Calculated properties

## tetragonal WSi2(110) surface, 11.4-Å-thick slab
DFT-PBE results
E_vac − EF: 4.30 eV
lab value: WSi2 (I4/mmm): work function 4.62 eV

## HfZrTaS6 (#8), isolated sheet, number of layers: 2
DFT-PBEsol results
E_vac − EF: 5.30 eV

## LaPt2Si2(110) surface (#129), 8.5-Å-thick slab
DFT (r2SCAN) results
E_vac − EF: 3.98 eV

## D019 Ti3Ga(0001) surface (#194), 6.9-Å-thick slab
DFT-PBEsol results
E_vac − EF: 4.16 eV

## NaHg, thin (001)-oriented layer, about 8 Å thick, with gold in place of the outermost mercury
DFT (LDA) results
E_vac − EF: 3.45 eV

## MoReS4 (#12), isolated sheet, number of layers: 2
PBE+D3(BJ) results
E_vac − EF: 4.37 eV

## ZrTaN2(11-20) surface (#187), 4.6-Å-thick slab
DFT-PBE results
E_vac − EF: 3.78 eV

## Zr2TiNbN4 (C2/m), (010) surface, 6.3 Å film
DFT-PBEsol results
E_vac − EF: 2.74 eV